Relaxed structures from a DFT study of these cases:
- an O vacancy with added H near the interface of Si4O5N2 on Si(001)
- an O vacancy near the interface of Si4O5N2 on Si(001)

They can include metastable forms and reference structures, such as a clean host or a free molecule. Learned potentials proposed many of the starting structures, and made any amorphous part.

A periodic cell (H7N22O53Si154, charge +3), relaxed in r2SCAN:
236
Lattice="11.5491 0 0 0 11.5491 0 -0.5436 -0.5228 28.8671" pbc="T T T"
O 10.938 7.47 0.182
O 0.418 11.381 0.293
O 3.322 11.352 0.305
Si 10.327 11.463 0.501
Si 2.212 3.616 0.647
Si 9.322 3.938 0.63
O 5.165 6.085 0.568
Si 4.586 7.599 0.62
Si 4.962 11.32 0.627
Si 5.236 3.358 0.853
Si 9.494 7.533 1.041
Si 2.291 7.631 1.011
Si 1.867 11.384 1.114
Si 9.575 1.837 1.802
O 5.617 8.142 1.758
Si 5.488 5.318 2.032
Si 1.796 5.568 2.016
Si 9.557 9.65 1.99
Si 5.501 1.513 2.134
Si 1.847 1.865 2.209
Si 9.379 5.597 2.27
Si 5.559 9.71 2.271
Si 1.828 9.456 2.375
Si 7.6 1.746 3.259
Si 11.367 1.876 3.401
Si 11.416 5.584 3.437
Si 7.386 5.656 3.437
Si 7.62 9.687 3.405
Si 3.654 5.587 3.495
Si 11.354 9.475 3.518
Si 3.7 1.747 3.618
Si 3.708 9.573 3.721
Si 7.501 3.672 4.725
Si 7.497 7.642 4.722
Si 11.373 -0.087 4.777
Si 7.587 -0.038 4.824
Si 11.364 7.514 4.816
Si 3.705 3.703 4.903
Si 11.385 3.713 4.853
Si 3.703 7.526 4.87
Si 3.65 11.456 5.031
Si 9.412 7.528 6.136
Si 9.486 -0.112 6.185
Si 1.752 3.675 6.226
Si 5.647 3.667 6.207
Si 9.418 3.695 6.153
Si 1.742 7.526 6.186
Si 5.638 7.553 6.19
Si 1.677 11.423 6.239
Si 5.658 11.423 6.213
Si 5.649 5.612 7.548
Si 9.42 5.616 7.533
Si 1.709 9.462 7.526
Si 5.613 9.474 7.546
Si 9.445 9.468 7.502
Si 1.726 1.763 7.595
Si 5.624 1.754 7.583
Si 9.455 1.78 7.559
Si 1.746 5.611 7.573
Si 3.675 1.711 8.903
Si 7.536 1.723 8.929
Si 11.365 1.742 8.941
Si 3.699 5.594 8.911
Si 7.535 5.596 8.942
Si 11.352 5.596 8.919
Si 3.645 9.46 8.86
Si 7.537 9.456 8.898
Si 11.356 9.45 8.892
Si 3.68 3.621 10.242
Si 3.653 7.558 10.243
Si -0.18 3.648 10.28
Si 7.521 3.637 10.261
Si -0.179 7.548 10.262
Si 7.528 7.545 10.271
Si -0.18 11.345 10.295
Si 3.65 11.335 10.269
Si 7.52 11.347 10.306
Si 1.767 3.592 11.612
Si 5.593 3.607 11.605
Si 9.431 3.575 11.606
Si 1.739 7.5 11.644
Si 9.458 7.545 11.621
Si 5.576 7.597 11.596
Si 5.557 11.319 11.641
Si 1.753 11.312 11.669
Si 9.452 11.328 11.667
Si 9.471 5.541 12.826
Si 5.506 5.612 12.807
Si 1.747 5.513 12.934
Si 1.746 1.682 13.033
Si 5.561 1.672 13
Si 9.436 1.678 13.048
Si 1.789 9.398 13.073
Si 9.442 9.431 13.069
Si 5.596 9.458 13.098
Si 7.48 5.646 13.989
Si -0.215 5.34 14.221
Si 3.677 5.586 14.284
Si -0.181 1.637 14.415
Si 7.477 1.599 14.382
Si 3.67 1.744 14.408
Si -0.168 9.314 14.402
Si 3.697 9.377 14.517
Si 7.542 9.497 14.502
Si 7.295 3.737 15.253
Si -0.158 7.246 15.523
Si 7.448 7.404 15.537
Si 3.585 3.718 15.73
Si 3.751 -0.168 15.79
Si -0.269 3.516 15.823
Si 3.697 7.384 15.845
Si -0.147 11.232 15.799
Si 7.586 -0.178 16.097
Si 9.395 6.861 16.645
Si 9.039 3.692 16.696
Si 5.597 4.33 16.769
Si 5.711 6.671 16.92
Si 1.664 6.783 16.908
Si 1.783 0.193 16.999
H 1.729 1.687 17.017
Si 1.693 4.287 17.061
Si 5.531 -0.146 17.352
Si 9.719 -0.077 17.433
N 9.215 5.247 17.406
O 8.276 2.568 17.739
O 1.401 7.775 18.226
O 6.026 3.837 18.336
N 9.603 7.495 18.272
O 5.214 10.05 18.299
N 5.617 1.225 18.529
O 6.164 6.817 18.512
O 10.249 1.04 18.593
Si 6.886 2.495 18.587
O 2.001 3.634 18.584
O 9.832 10.152 18.727
Si 9.596 5.885 18.912
Si 1.827 -0.036 19.321
Si 9.126 8.66 19.306
O 11.049 5.418 19.478
Si 1.764 8.29 19.689
Si 4.357 9.914 19.678
N 3.477 -0.133 19.83
O 3.341 8.66 19.777
Si 4.518 1.233 19.869
Si 6.985 6.929 19.889
N 7.572 8.621 19.909
N 1.038 9.97 19.884
Si 10.878 1.42 20.029
N 1.024 1.466 20.028
O 7.454 2.275 20.096
Si 1.882 3.06 20.076
N 8.422 5.9 20.146
Si 10.952 10.04 20.086
O 10.166 8.766 20.624
N 3.462 2.521 20.664
O 1.278 7.078 20.692
O 7.656 -0.333 20.828
Si 0.36 5.692 20.839
O 10.47 -0.1 20.907
O 5.384 9.819 20.923
O 10.149 2.475 20.967
O 1.268 4.286 20.993
H 6.031 6.74 20.979
H 9.493 -0.157 21.114
Si 6.985 9.714 21.088
Si 7.147 1.183 21.245
N 5.447 1.218 21.411
Si 8.985 5.658 21.773
Si 4.231 2.107 22.108
N 10.71 5.875 22.057
O 8.608 4.149 22.265
Si 9.297 2.708 22.378
O 8.088 1.609 22.474
O 8.061 6.722 22.543
O 7.416 9.277 22.571
H 0.755 -0.388 22.888
O 5.664 7.523 23.355
Si 7.255 7.851 23.363
O 3.941 2.213 23.635
O 10.272 2.444 23.606
Si 10.973 6.23 23.752
H 1.065 4.614 23.903
O 10.859 7.825 24.049
Si 1.099 -0.361 24.326
N 0.871 5.514 24.326
O 3.272 8.189 24.277
O 2.657 0.112 24.406
H 7.164 4.4 24.431
O 9.637 5.619 24.451
Si 4.733 7.6 24.69
N 7.867 7.829 24.942
O 0.207 0.796 25.02
Si 3.68 1.192 25.01
N 0.918 9.631 25.007
Si 10.512 1.817 25.106
N 7.142 5.045 25.204
Si 10.949 8.886 25.297
O 9.832 10.052 25.338
O 5.05 0.481 25.417
O 4.641 6.113 25.364
Si 8.416 6.171 25.373
Si 2.232 8.637 25.462
O 9.211 1.022 25.623
N 5.4 8.712 25.812
O 10.831 3.06 26.045
Si 1.378 5.679 25.989
N 7.307 10.636 26.018
O 3.069 2.13 26.139
O 1.806 7.228 26.128
Si 7.076 8.918 26.061
Si 8.937 -0.459 26.24
Si 5.764 5.245 26.199
O 2.528 4.63 26.435
O 2.985 9.528 26.566
Si 6.001 0.019 26.695
O 10.903 8.078 26.691
N 5.143 3.77 26.82
N 8.92 6.277 26.976
Si 3.443 3.442 27.074
N 0.054 5.429 27.057
Si 4.451 9.202 27.153
O 6.558 1.386 27.354
Si -0.378 3.809 27.437
O 6.326 6.155 27.424
Si 10.503 6.688 27.453
O 7.476 8.481 27.573
O 9.28 11.037 27.816
N 5.111 10.631 27.862
Si 6.137 2.85 27.966
Si 7.66 6.897 27.989
O 0.786 2.946 28.136
O 4.312 7.969 28.168
O 7.516 3.543 28.449
O 9.996 3.806 28.507
H 1.252 7.359 28.513
N 3.228 3.068 28.754

A periodic cell (H7N22O53Si154, charge +2, net moment 1 μB), relaxed in r2SCAN:
236
Lattice="11.5491 0 0 0 11.5491 0 -0.5436 -0.5228 28.8671" pbc="T T T"
O 10.923 7.386 0.173
O 3.313 11.35 0.301
O 0.429 11.369 0.265
Si 10.332 11.458 0.497
Si 2.222 3.595 0.647
Si 9.311 3.911 0.618
O 5.172 6.068 0.581
Si 4.59 7.577 0.643
Si 4.957 11.312 0.629
Si 5.229 3.339 0.836
Si 9.477 7.504 1.03
Si 2.29 7.619 1.015
Si 1.865 11.38 1.125
Si 9.573 1.826 1.807
O 5.591 8.123 1.803
Si 5.485 5.288 2.04
Si 1.799 5.553 2.016
Si 9.561 9.631 1.972
Si 5.497 1.505 2.134
Si 1.847 1.86 2.221
Si 9.375 5.573 2.263
Si 5.55 9.704 2.281
Si 1.827 9.449 2.378
Si 7.596 1.74 3.264
Si 11.363 1.877 3.408
Si 7.385 5.64 3.439
Si 11.414 5.58 3.433
Si 7.622 9.682 3.398
Si 3.653 5.581 3.502
Si 11.349 9.472 3.516
Si 3.701 1.746 3.627
Si 3.701 9.579 3.732
Si 7.498 3.666 4.735
Si 7.496 7.636 4.718
Si 11.367 -0.087 4.779
Si 7.585 -0.044 4.825
Si 11.36 7.512 4.816
Si 3.7 3.703 4.913
Si 11.38 3.716 4.858
Si 3.7 7.526 4.874
Si 3.645 -0.089 5.042
Si 9.408 7.534 6.138
Si 9.481 -0.105 6.19
Si 1.746 3.684 6.235
Si 5.643 3.672 6.216
Si 9.415 3.702 6.162
Si 1.737 7.534 6.189
Si 5.636 7.559 6.191
Si 1.67 11.433 6.245
Si 5.655 11.427 6.218
Si 9.415 5.626 7.541
Si 1.703 9.472 7.531
Si 9.441 9.476 7.506
Si 1.717 1.773 7.604
Si 5.619 1.761 7.589
Si 9.451 1.788 7.566
Si 1.741 5.623 7.581
Si 5.645 5.623 7.554
Si 5.609 9.481 7.551
Si 3.669 1.727 8.91
Si 7.53 1.739 8.935
Si 3.694 5.613 8.919
Si 11.347 5.614 8.929
Si 3.639 9.479 8.865
Si 7.532 9.474 8.903
Si 11.351 9.468 8.899
Si 11.358 1.758 8.951
Si 7.53 5.614 8.951
Si 3.675 3.641 10.249
Si 3.647 7.58 10.25
Si -0.186 -0.185 10.306
Si 7.514 -0.183 10.313
Si -0.186 3.666 10.29
Si 7.515 3.654 10.268
Si -0.184 7.57 10.272
Si 7.523 7.567 10.278
Si 3.645 11.355 10.278
Si 1.762 3.616 11.623
Si 5.588 3.631 11.614
Si 9.424 3.597 11.615
Si 5.57 7.631 11.603
Si 9.452 7.58 11.63
Si 1.748 -0.21 11.68
Si 5.552 -0.201 11.651
Si 9.444 -0.193 11.677
Si 1.735 7.531 11.654
Si 5.497 5.644 12.807
Si 9.46 5.572 12.822
Si 1.739 5.542 12.94
Si 1.743 1.709 13.048
Si 5.561 1.701 13.014
Si 9.431 1.705 13.062
Si 1.784 9.43 13.087
Si 5.595 9.491 13.111
Si 9.433 9.466 13.085
Si 7.471 5.688 13.986
Si -0.23 5.375 14.217
Si 3.671 5.619 14.286
Si 7.473 1.63 14.402
Si -0.185 1.661 14.431
Si 3.669 1.769 14.423
Si -0.173 9.369 14.416
Si 3.695 9.424 14.532
Si 7.534 9.555 14.527
Si 7.285 3.782 15.247
Si -0.173 7.288 15.508
Si 7.438 7.447 15.533
Si 3.579 3.754 15.731
Si -0.143 -0.275 15.832
Si 3.757 -0.13 15.821
Si -0.286 3.557 15.819
Si 3.688 7.422 15.843
Si 7.588 -0.122 16.138
Si 9.386 6.918 16.649
Si 9.022 3.736 16.699
Si 5.594 4.365 16.773
Si 5.704 6.709 16.918
Si 1.645 6.822 16.893
Si 1.792 0.226 17.034
H 1.742 1.721 16.998
Si 1.675 4.334 17.048
Si 5.529 -0.08 17.407
N 9.21 5.299 17.397
Si 9.735 -0.02 17.492
O 8.245 2.6 17.694
O 1.363 7.801 18.203
O 6.039 3.883 18.323
N 9.595 7.556 18.268
O 5.224 10.094 18.316
O 6.169 6.862 18.501
O 10.275 1.128 18.575
N 5.596 1.273 18.56
Si 6.875 2.521 18.596
O 1.959 3.723 18.56
O 9.825 10.225 18.729
Si 9.601 5.944 18.899
Si 9.158 8.744 19.313
Si 1.841 0.013 19.37
O 11.054 5.473 19.451
Si 1.735 8.358 19.656
O 3.324 8.687 19.709
Si 4.344 9.945 19.688
N 3.489 -0.106 19.864
Si 7 6.992 19.872
N 7.593 8.661 19.902
N 1.034 10.001 19.873
Si 4.5 1.298 19.971
N 1.065 1.534 20
Si 10.901 1.401 20.072
O 7.514 2.32 20.069
Si 1.937 3.101 20.054
N 8.428 5.946 20.133
Si 10.946 10.179 20.172
N 3.503 2.616 20.603
O 10.188 8.839 20.624
O 1.277 7.133 20.672
O 7.518 -0.296 20.751
Si 0.389 5.73 20.796
O 10.6 0.005 20.902
O 10.207 2.568 20.936
O 5.348 9.736 20.937
O 1.298 4.348 20.971
H 6.055 6.787 20.967
Si 6.96 9.762 21.059
Si 7.132 1.223 21.212
N 5.461 1.348 21.429
Si 8.995 5.681 21.74
N 10.728 5.92 22.03
Si 4.459 2.6 22.109
Si 9.302 2.722 22.297
O 8.634 4.188 22.261
O 8.103 1.637 22.436
O 8.087 6.731 22.565
O 7.402 9.305 22.553
H 0.832 10.73 22.887
Si 7.265 7.885 23.323
O 5.671 7.53 23.359
O 3.857 2.118 23.555
O 10.247 2.499 23.579
Si 11.014 6.245 23.698
H 1.225 4.716 23.758
O 11.019 7.876 24.03
Si 1.13 -0.394 24.254
H 7.087 4.521 24.294
N 0.886 5.5 24.301
O 3.241 8.162 24.306
O 2.655 0.013 24.468
O 9.694 5.715 24.475
Si 4.742 7.583 24.678
O 0.15 0.725 24.832
Si 3.701 1.193 24.894
N 7.882 7.853 24.922
Si 10.488 1.799 25.011
N 7.138 5.049 25.154
Si 8.405 6.181 25.34
Si 10.851 8.816 25.332
N 0.896 9.674 25.311
O 5.045 0.45 25.384
O 4.624 6.101 25.352
O 9.817 10.03 25.369
O 9.211 1.002 25.588
Si 2.276 8.514 25.552
N 5.39 8.697 25.811
O 10.902 2.951 26.028
Si 1.354 5.587 25.966
Si 7.073 8.911 26.046
N 7.294 10.626 26.024
O 3.092 2.063 26.108
Si 8.909 -0.449 26.239
Si 5.761 5.219 26.164
O 1.784 7.14 26.182
H 0.941 10.113 26.245
O 2.512 4.558 26.408
Si 5.973 0.017 26.665
O 10.863 8.002 26.703
O 2.979 9.432 26.651
N 5.141 3.748 26.795
Si 3.446 3.373 27.033
N 0.027 5.349 27.03
N 8.882 6.235 26.96
Si 4.491 9.17 27.187
O 6.549 1.371 27.339
Si -0.382 3.722 27.417
O 6.308 6.122 27.402
Si 10.467 6.587 27.45
O 7.462 8.454 27.558
O 9.287 -0.499 27.807
Si 6.127 2.835 27.948
N 5.107 10.624 27.86
Si 7.635 6.868 27.974
O 0.772 2.889 28.159
O 4.376 7.938 28.199
O 7.495 3.53 28.452
O 9.966 3.735 28.454
H 1.234 7.343 28.522
N 3.225 3.04 28.729

A periodic cell (H7N22O53Si154, charge +2, net moment 1 μB), relaxed in r2SCAN:
236
Lattice="11.5491 0 0 0 11.5491 0 -0.5436 -0.5228 28.8671" pbc="T T T"
O 10.936 7.44 0.166
O 0.417 11.388 0.294
O 3.321 11.359 0.307
Si 10.325 11.466 0.49
Si 2.219 3.611 0.638
Si 9.318 3.931 0.612
O 5.164 6.086 0.571
Si 4.589 7.601 0.622
Si 4.965 11.321 0.608
Si 5.227 3.351 0.832
Si 9.492 7.526 1.02
Si 2.291 7.634 0.999
Si 1.867 11.39 1.112
Si 9.573 1.839 1.797
O 5.593 8.136 1.789
Si 5.484 5.307 2.025
Si 1.801 5.57 2.007
Si 9.559 9.645 1.974
Si 5.498 1.513 2.126
Si 1.849 1.87 2.211
Si 9.383 5.594 2.256
Si 5.555 9.717 2.265
Si 1.829 9.459 2.369
Si 7.596 1.753 3.254
Si 11.365 1.885 3.397
Si 11.418 5.591 3.428
Si 7.388 5.655 3.425
Si 7.621 9.691 3.393
Si 3.654 5.594 3.492
Si 11.351 9.482 3.51
Si 3.703 1.754 3.617
Si 3.704 9.588 3.72
Si 7.498 3.679 4.723
Si 7.495 7.646 4.711
Si 11.369 -0.078 4.773
Si 7.584 -0.033 4.816
Si 11.382 3.723 4.849
Si 11.361 7.522 4.811
Si 3.702 3.712 4.901
Si 3.701 7.537 4.866
Si 3.645 -0.082 5.032
Si 9.408 7.54 6.131
Si 1.671 -0.11 6.238
Si 9.48 -0.099 6.182
Si 1.748 3.689 6.226
Si 5.644 3.681 6.205
Si 9.415 3.709 6.152
Si 1.739 7.54 6.183
Si 5.637 7.565 6.184
Si 5.656 11.435 6.21
Si 5.644 5.628 7.547
Si 9.415 5.631 7.534
Si 1.704 9.477 7.525
Si 5.61 9.487 7.544
Si 9.439 9.482 7.5
Si 1.72 1.779 7.598
Si 5.619 1.768 7.581
Si 9.449 1.795 7.559
Si 1.742 5.627 7.573
Si 3.671 1.73 8.905
Si 7.529 1.744 8.93
Si 11.358 1.762 8.944
Si 3.694 5.614 8.913
Si 7.529 5.614 8.945
Si 11.347 5.616 8.921
Si 3.64 9.481 8.859
Si 7.531 9.477 8.899
Si 11.35 9.47 8.892
Si 3.675 3.643 10.246
Si 3.647 7.581 10.245
Si -0.188 -0.184 10.299
Si 7.511 -0.179 10.309
Si -0.188 3.669 10.285
Si 7.511 3.657 10.268
Si -0.185 7.571 10.264
Si 7.52 7.567 10.272
Si 3.645 11.356 10.272
Si 5.549 -0.203 11.65
Si 1.761 3.617 11.617
Si 5.584 3.632 11.618
Si 9.423 3.598 11.612
Si 1.733 7.527 11.648
Si 5.569 7.626 11.6
Si 9.45 7.573 11.623
Si 1.747 -0.212 11.673
Si 9.442 -0.193 11.671
Si 5.497 5.645 12.815
Si 9.46 5.57 12.826
Si 1.74 5.541 12.938
Si 1.74 1.708 13.038
Si 5.554 1.697 13.018
Si 9.427 1.703 13.057
Si 1.782 9.426 13.081
Si 5.594 9.486 13.107
Si 9.424 9.46 13.073
Si 7.473 5.686 13.993
Si -0.227 5.37 14.219
Si 3.666 5.618 14.294
Si 7.471 1.624 14.4
Si -0.185 1.669 14.422
Si 3.656 1.772 14.427
Si -0.183 9.355 14.4
Si 3.693 9.413 14.526
Si 7.534 9.538 14.525
Si 7.285 3.774 15.246
Si -0.185 7.285 15.51
Si 7.438 7.438 15.551
Si 3.576 3.755 15.742
Si -0.177 -0.284 15.806
Si 3.759 -0.14 15.812
Si -0.283 3.553 15.826
Si 3.685 7.421 15.855
Si 7.577 -0.14 16.133
Si 9.023 3.722 16.696
Si 9.386 6.899 16.667
Si 5.598 4.348 16.779
Si 5.7 6.693 16.929
Si 1.631 6.839 16.895
Si 1.768 0.171 16.998
H 1.715 1.668 17.075
Si 1.675 4.341 17.065
Si 5.523 -0.092 17.405
N 9.21 5.279 17.407
Si 9.728 -0.011 17.485
O 8.255 2.573 17.686
O 1.332 7.863 18.209
O 6.052 3.859 18.325
N 9.624 7.524 18.291
O 5.194 10.074 18.302
O 6.152 6.834 18.515
O 10.285 1.108 18.589
N 5.597 1.253 18.562
Si 6.887 2.495 18.596
O 1.976 3.732 18.578
O 9.884 10.187 18.748
Si 9.601 5.904 18.919
Si 1.871 0.099 19.327
Si 9.145 8.69 19.334
O 11.056 5.43 19.467
Si 1.772 8.237 19.685
O 3.32 8.674 19.747
Si 4.347 9.938 19.687
N 3.484 -0.108 19.863
Si 6.989 6.954 19.888
N 7.577 8.635 19.896
Si 4.521 1.296 19.985
N 1.074 1.544 19.988
Si 10.906 1.419 20.079
O 7.535 2.279 20.059
Si 1.967 3.108 20.071
N 8.42 5.914 20.14
N 1.045 9.961 20.091
Si 10.844 10.183 20.205
N 3.523 2.606 20.61
O 7.532 -0.329 20.741
O 1.298 7.049 20.685
O 10.15 8.825 20.669
Si 0.359 5.661 20.84
O 10.612 0.021 20.922
O 10.22 2.576 20.946
O 5.346 9.739 20.931
O 1.298 4.308 21.002
H 6.039 6.76 20.979
Si 6.96 9.737 21.071
H 1.318 10.104 21.083
Si 7.154 1.193 21.216
N 5.481 1.33 21.431
Si 8.973 5.646 21.766
N 10.704 5.873 22.045
Si 4.486 2.589 22.134
Si 9.317 2.701 22.328
O 8.605 4.145 22.257
O 8.134 1.593 22.429
O 8.061 6.716 22.546
O 7.401 9.278 22.552
H 0.878 11.046 22.851
Si 7.251 7.859 23.343
O 5.661 7.515 23.354
O 3.878 2.123 23.562
O 10.274 2.473 23.587
Si 10.966 6.214 23.737
H 1.097 4.624 23.852
O 10.85 7.811 24.036
Si 1.143 -0.414 24.314
N 0.865 5.498 24.308
O 3.264 8.176 24.283
H 7.112 4.445 24.371
O 2.684 0.018 24.484
O 9.638 5.609 24.452
Si 4.731 7.592 24.684
O 0.193 0.747 24.908
Si 3.704 1.191 24.914
N 7.863 7.827 24.928
Si 10.522 1.792 25.046
N 0.913 9.593 25.017
N 7.133 5.038 25.188
Si 10.941 8.86 25.291
O 5.075 0.488 25.387
O 4.63 6.111 25.369
Si 8.405 6.164 25.352
O 9.828 10.025 25.352
Si 2.226 8.603 25.476
O 9.228 1.007 25.602
N 5.398 8.708 25.806
O 10.883 2.999 26.026
Si 1.372 5.643 25.969
Si 7.076 8.916 26.047
N 7.31 10.631 26.017
O 3.099 2.091 26.106
O 1.807 7.187 26.133
Si 8.939 -0.464 26.226
Si 5.758 5.234 26.186
O 2.516 4.589 26.416
O 2.97 9.475 26.6
Si 5.995 0.026 26.664
O 10.903 8.041 26.68
N 5.141 3.761 26.811
Si 3.443 3.398 27.032
N 0.045 5.393 27.04
N 8.908 6.259 26.96
Si 4.456 9.196 27.149
O 6.565 1.377 27.355
Si -0.379 3.769 27.411
O 6.32 6.138 27.42
Si 10.495 6.652 27.434
O 7.473 8.47 27.561
O 9.281 -0.503 27.809
N 5.106 10.637 27.846
Si 6.131 2.841 27.949
Si 7.653 6.887 27.969
O 0.768 2.919 28.154
O 4.357 7.975 28.188
O 7.495 3.545 28.46
O 9.973 3.771 28.46
H 1.243 7.362 28.505
N 3.223 3.053 28.731

A periodic cell (H7N22O53Si154, charge +2, net moment 1 μB), relaxed in r2SCAN:
236
Lattice="11.5491 0 0 0 11.5491 0 -0.5436 -0.5228 28.8671" pbc="T T T"
O 10.935 7.461 0.174
O 0.412 11.388 0.295
O 3.317 11.36 0.306
Si 10.32 11.467 0.495
Si 2.216 3.615 0.628
Si 9.318 3.94 0.622
O 5.158 6.091 0.568
Si 4.585 7.606 0.618
Si 4.96 11.326 0.606
Si 5.23 3.359 0.832
Si 9.49 7.533 1.026
Si 2.288 7.637 1.001
Si 1.863 11.391 1.111
Si 9.572 1.842 1.799
O 5.599 8.143 1.776
Si 5.48 5.314 2.024
Si 1.797 5.571 2.004
Si 9.555 9.65 1.981
Si 5.497 1.518 2.122
Si 1.846 1.874 2.204
Si 9.375 5.601 2.263
Si 5.554 9.72 2.262
Si 1.826 9.461 2.369
Si 7.594 1.754 3.253
Si 11.365 1.885 3.396
Si 11.415 5.591 3.427
Si 7.381 5.66 3.43
Si 7.617 9.693 3.396
Si 3.65 5.595 3.49
Si 11.35 9.482 3.512
Si 3.7 1.756 3.611
Si 3.704 9.587 3.716
Si 7.497 3.68 4.722
Si 7.493 7.649 4.715
Si 11.37 -0.078 4.772
Si 7.583 -0.031 4.817
Si 11.382 3.723 4.849
Si 11.362 7.521 4.811
Si 3.701 3.712 4.899
Si 3.7 7.536 4.864
Si 3.645 -0.081 5.027
Si 9.409 7.538 6.131
Si 1.673 -0.113 6.236
Si 9.482 -0.101 6.181
Si 1.749 3.687 6.225
Si 5.643 3.678 6.204
Si 9.415 3.707 6.151
Si 1.739 7.538 6.182
Si 5.634 7.564 6.185
Si 5.654 11.434 6.208
Si 5.646 5.625 7.546
Si 9.417 5.628 7.533
Si 1.706 9.475 7.524
Si 5.609 9.486 7.542
Si 9.442 9.479 7.499
Si 1.722 1.775 7.595
Si 5.62 1.765 7.58
Si 9.452 1.791 7.557
Si 1.744 5.624 7.572
Si 3.673 1.724 8.903
Si 7.531 1.736 8.927
Si 11.361 1.756 8.942
Si 3.696 5.61 8.912
Si 7.531 5.611 8.943
Si 11.35 5.611 8.92
Si 3.642 9.476 8.859
Si 7.532 9.471 8.894
Si 11.353 9.465 8.891
Si 3.678 3.636 10.243
Si 3.651 7.575 10.244
Si 7.515 3.65 10.261
Si -0.183 3.663 10.283
Si -0.182 7.565 10.264
Si 7.521 7.564 10.27
Si -0.184 11.36 10.298
Si 3.649 11.35 10.271
Si 7.514 11.361 10.305
Si 1.765 3.608 11.615
Si 5.59 3.622 11.609
Si 9.426 3.59 11.606
Si 1.738 7.52 11.646
Si 5.571 7.62 11.601
Si 9.452 7.57 11.62
Si 5.555 11.337 11.647
Si 9.445 -0.204 11.668
Si 1.752 11.328 11.672
Si 5.501 5.632 12.807
Si 9.458 5.564 12.815
Si 1.745 5.532 12.935
Si 1.747 1.697 13.038
Si 5.565 1.689 13.009
Si 9.428 1.693 13.05
Si 1.789 9.417 13.08
Si 5.596 9.48 13.112
Si 9.434 9.453 13.077
Si 7.474 5.673 13.989
Si -0.229 5.368 14.205
Si 3.675 5.603 14.287
Si -0.186 1.648 14.411
Si 7.477 1.618 14.398
Si 3.672 1.757 14.418
Si -0.17 9.341 14.405
Si 3.694 9.402 14.533
Si 7.54 9.531 14.525
Si 7.289 3.766 15.251
Si -0.171 7.268 15.514
Si 7.445 7.426 15.541
Si 3.588 3.735 15.734
Si 3.77 -0.146 15.817
Si -0.295 3.541 15.793
Si -0.155 11.253 15.81
Si 3.697 7.4 15.851
Si 7.59 -0.142 16.131
Si 9.026 3.718 16.703
Si 9.392 6.892 16.66
Si 5.603 4.345 16.783
Si 5.714 6.689 16.931
Si 1.653 6.795 16.892
Si 1.781 0.229 16.994
H 1.725 1.718 17.038
Si 1.658 4.307 17.013
Si 5.537 -0.105 17.41
N 9.224 5.274 17.411
Si 9.74 -0.049 17.48
O 8.265 2.571 17.704
O 1.377 7.745 18.223
O 6.053 3.853 18.332
N 9.6 7.531 18.277
O 5.23 10.068 18.319
O 1.883 3.627 18.533
O 6.174 6.837 18.514
O 10.347 1.111 18.563
N 5.596 1.25 18.559
Si 6.889 2.491 18.601
O 9.831 10.207 18.735
Si 9.605 5.919 18.919
Si 1.878 -0.112 19.3
Si 9.151 8.713 19.321
O 11.064 5.46 19.472
Si 1.751 8.306 19.67
O 3.333 8.661 19.711
Si 4.368 9.907 19.698
N 3.493 -0.139 19.859
Si 7.003 6.958 19.892
N 7.592 8.634 19.914
N 1.039 9.957 19.853
Si 4.508 1.275 19.967
Si 10.805 1.361 20.095
O 7.532 2.268 20.068
Si 1.999 3.187 20.059
N 8.429 5.911 20.146
N 1.064 1.488 20.158
Si 10.95 10.133 20.168
N 3.506 2.6 20.603
O 10.196 8.8 20.62
O 1.275 7.121 20.704
O 7.525 -0.325 20.76
Si 0.366 5.737 20.837
O 10.596 -0.041 20.904
O 5.359 9.718 20.949
O 10.187 2.533 20.974
O 1.335 4.373 20.978
H 6.046 6.755 20.976
H 1.237 1.258 21.149
Si 6.972 9.731 21.086
Si 7.135 1.189 21.226
N 5.46 1.328 21.419
Si 8.982 5.652 21.771
Si 4.488 2.591 22.129
N 10.711 5.878 22.054
O 8.612 4.151 22.273
Si 9.287 2.696 22.366
O 8.089 1.606 22.458
O 8.066 6.717 22.553
O 7.416 9.283 22.569
H 0.801 -0.381 22.891
O 5.667 7.519 23.356
Si 7.257 7.861 23.351
O 3.866 2.133 23.551
O 10.269 2.445 23.601
Si 10.97 6.224 23.745
H 1.109 4.638 23.864
O 10.847 7.818 24.048
Si 1.116 -0.371 24.341
N 0.869 5.511 24.319
O 3.265 8.183 24.278
H 7.115 4.458 24.374
O 2.666 0.045 24.486
O 9.642 5.614 24.459
Si 4.73 7.599 24.681
Si 3.696 1.206 24.915
N 7.865 7.831 24.937
O 0.197 0.781 25.011
N 0.907 9.616 25.007
Si 10.505 1.807 25.088
N 7.139 5.043 25.196
Si 10.939 8.878 25.292
O 5.067 0.501 25.386
O 4.634 6.116 25.366
Si 8.41 6.171 25.361
O 9.824 10.043 25.351
Si 2.223 8.626 25.461
O 9.206 1.02 25.626
N 5.395 8.712 25.807
O 10.827 3.045 26.041
Si 1.375 5.667 25.979
N 7.301 10.635 26.018
O 3.095 2.119 26.097
O 1.801 7.214 26.131
Si 7.072 8.92 26.051
Si 8.928 -0.459 26.234
Si 5.761 5.244 26.189
O 2.522 4.617 26.43
O 2.968 9.498 26.584
Si 5.987 0.032 26.662
O 10.897 8.068 26.689
N 5.144 3.772 26.814
Si 3.445 3.417 27.035
N 8.912 6.27 26.969
N 0.049 5.419 27.05
Si 4.447 9.204 27.144
O 6.557 1.382 27.353
Si -0.385 3.799 27.425
O 6.321 6.147 27.424
Si 10.496 6.676 27.442
O 7.469 8.479 27.567
N 5.1 10.642 27.844
O 9.27 11.04 27.816
Si 6.136 2.849 27.948
Si 7.653 6.896 27.975
O 0.773 2.934 28.136
O 4.336 7.981 28.18
O 7.511 3.542 28.448
O 9.993 3.804 28.503
H 1.243 7.368 28.507
N 3.225 3.058 28.73
